Sn2TiO4 (space group P42/mbc)
functional: PET-OMat-S (machine-learned potential)
volume per atom: 16 Å^3/atom

Sc<sub>2</sub>CF<sub>2</sub> (space group R-3m, #166)
functional: r²SCANh
calculated minimum direct band gap: 2.323 eV

Ge<sub>2</sub>Pb<sub>3</sub>ZnO<sub>6</sub> (space group P4mm, #99)
functional: hybrid DFT (HSE06)
remark: doubtful: it includes the strain energy of another functional's geometry
E<sub>form</sub>: -1.0 eV/atom

C<sub>4</sub>H<sub>8</sub>N<sub>3</sub>O<sub>4</sub>As (space group P1, #1), at 1 GPa
functional: HSE06+D3(BJ)
calculated E<sub>g</sub>: 4.5 eV